Simulation summary

Ta5N6 in P63/mcm, #193, Rh-for-Ta substitution (Rh_{Ta}), lowest-energy inequivalent site; RPBE on r2SCAN geometries (remark: not checked against measurements); solution energy (against bulk Rh and bulk Ta): 3.05 eV
gaseous AlH(vinyl), name: hydrido(vinyl)aluminium; binary-encounter-Bethe (BEB) theory on G0W0 levels//ωB97X-D3(BJ) (remark: not checked against measurements); electron-impact ionization rate coefficient (Maxwellian electrons, kT = 2 eV): 6.1e-16 m³/s; electron-impact ionization rate coefficient (Maxwellian electrons, kT = 3 eV): 3.7e-15 m³/s; electron-impact ionization rate coefficient (Maxwellian electrons, kT = 5 eV): 1.9e-14 m³/s; electron-impact ionization rate coefficient (Maxwellian electrons, kT = 10 eV): 8.1e-14 m³/s